According to DFT-r2SCAN, an interstitial Ni atom in zinc-blende GeSi (ordered host, defect in charge state 0) (remark: rough, as an atom is too loosely held to be harmonic) has an on-site force constant of Ni along the softest direction of 1.2 eV/Å², an on-site force constant of Ni along the intermediate principal axis of 6.9 eV/Å² and a largest eigenvalue of the on-site force-constant matrix of Ni of 6.9 eV/Å².
At the DFT-PBEsol level, an interstitial Ni atom in zinc-blende InP (neutral charge state) shows an on-site force constant of Ni along the softest direction of 2.1 eV/Å², an on-site force constant of Ni along the intermediate principal axis of 2.7 eV/Å² and a largest eigenvalue of the on-site force-constant matrix of Ni of 2.7 eV/Å².
At the DFT-r2SCAN level, C-site Ni in 4H-SiC (polytype 4H, cubic (k) C lattice site, charge state 0) shows an on-site force constant of Ni along the softest direction of 14.1 eV/Å², an on-site force constant of Ni along the intermediate principal axis of 19.3 eV/Å² and a largest eigenvalue of the on-site force-constant matrix of Ni of 33.5 eV/Å².
At the DFT-HSE06 level, Ni on C's site in C (Fd-3m) (charge -1, 3 unpaired electrons) (remark: its small supercell probably lowers the symmetry; from a small supercell, whose images affect the defect strongly) shows an on-site force constant of Ni along the softest direction of 37.8 eV/Å², an on-site force constant of Ni along the intermediate principal axis of 38.0 eV/Å² and a largest eigenvalue of the on-site force-constant matrix of Ni of 38.0 eV/Å².